DFT results

When HfTiNi in Pnma is calculated with TASK, the density of states within about 0.4 eV of the Fermi level is 0.709 states/eV per atom.